Simulation summary

## Sc2Cu2Zn3 (C2/m), (20-1) surface, ending in Sc over Sc and, on the other side, ending in Zn over Cu
r²SCAN results
mean surface energy: 1.48 J/m²
mean tensile surface stress averaged over directions: 0.5 N/m